Computed values

Q: What does PBE+D3(BJ) give for a sheet of Pt1 S1 Se1 (two monolayers in the same orientation, selenium above platinum)?
A: The interlayer binding energy of the bilayer is 0.433 J/m^2.

Q: What does PET-OMAD-S+D3(BJ) (machine-learned potential) give for a sheet of gallium(II) selenide (GaSe) (bilayer, 0° twist, Se at the hollow site)?
A: The interlayer binding energy of the bilayer is 0.469 J/m^2.